formula; system; functional; remark; oxygen-17 quadrupolar coupling C_Q [MHz]
amorphous InGaZnO4 generated with a cooling rate of 270 K/ps; O atom (bonded to 1 In, 1 Ga and 1 Zn at 1.79 to 2.07 Å), quenched, defect-free, sample ID 1; LAK on r2SCAN geometries; "such values missed their lab check; a learned potential made the glass"; 4.59